Compound, Space group, Functional, Remark, Static dielectric constant κ
AgLa3O6, "P2/m, monoclinic", DFT-PBEsol, doubtful, 19